Simulation summary

- amorphous Ga-Zn-O with Ga:Zn = 1:5, Zn atom (with a share of the trapped electrons; neighbours O at 2.03, 2.08 and 2.10 Å; nearest metal Zn at 2.44 Å; 1.54 Å from the defect) at an O vacancy (charge 0; the missing O was bonded to 4 Zn; nearest metals Zn at 1.5 Å, Zn at 1.7 Å, Zn at 2.4 Å, Zn at 2.9 Å and Zn at 3.0 Å): LAK ΔSCF on r²SCAN geometries (remark: not checked against measurements; a learned potential made the glass; includes a lasting rearrangement of the glass) Zn 2p core-level binding energy shift relative to the Zn average in the defect-free film -0.24 eV
- amorphous In-Ga-Zn oxide (In:Ga:Zn = 2:1:2), Zn atom (neighbours O at 1.98, 2.02 and 2.07 Å; H at 1.67 Å; nearest metal Zn at 2.66 Å; 1.67 Å from the defect) at interstitial H (charge -1; as H on metal; nearest metals Zn at 1.7 Å, Zn at 1.7 Å, In at 3.2 Å, In at 3.2 Å and Zn at 3.5 Å): HSE06 ΔSCF on r²SCAN geometries (remark: not checked against measurements; a learned potential made the glass; usually not the lowest form at this charge; without the cell's charged background, about 0.2 eV higher per unit of positive charge) Zn 2p core-level binding energy shift relative to the Zn average in the defect-free film 0.00 eV
- amorphous Ga-Zn-O with Ga:Zn = 1:1, Zn atom (with a share of the trapped electrons; neighbours O at 1.99, 2.03 and 2.13 Å; nearest metal Zn at 2.63 Å; 1.54 Å from the defect) at an O vacancy (charge 0; the missing O was bonded to 1 Ga and 3 Zn; nearest metals Zn at 1.5 Å, Zn at 1.6 Å, Zn at 1.9 Å, Ga at 1.9 Å and Zn at 3.7 Å): LAK ΔSCF on r²SCAN geometries (remark: not checked against measurements; a learned potential made the glass) Zn 2p core-level binding energy shift relative to the Zn average in the defect-free film 0.46 eV
- amorphous Ga-Zn-O with Ga:Zn = 1:2, Zn atom (neighbours O at 1.93, 1.93 and 1.99 Å; H at 1.70 Å; nearest metal Ga at 2.95 Å; 1.7 Å from the defect) at interstitial H (charge -1; as H on metal; nearest metals Zn at 1.7 Å, Ga at 1.7 Å, Ga at 2.7 Å, Zn at 2.8 Å and Zn at 3.1 Å): HSE06 ΔSCF on r²SCAN geometries (remark: not checked against measurements; a learned potential made the glass; usually not the lowest form at this charge; without the cell's charged background, about 0.2 eV higher per unit of positive charge) Zn 2p core-level binding energy shift relative to the Zn average in the defect-free film 0.15 eV
- amorphous mixed oxide of indium, gallium and zinc in the atomic proportions 2:1:3, Zn atom (neighbours O at 1.91, 1.95, 2.12, 2.24 and 2.31 Å; nearest metal Zn at 2.67 Å; 3.49 Å from the defect) at an O vacancy (charge +2; the missing O was bonded to 3 In and 1 Zn; nearest metals In at 2.3 Å, In at 2.3 Å, In at 2.4 Å, Zn at 2.8 Å and Zn at 3.3 Å): LAK ΔSCF on r²SCAN geometries (remark: not checked against measurements; a learned potential made the glass; without the cell's charged background, about 0.2 eV higher per unit of positive charge) Zn 2p core-level binding energy shift relative to the Zn average in the defect-free film 0.27 eV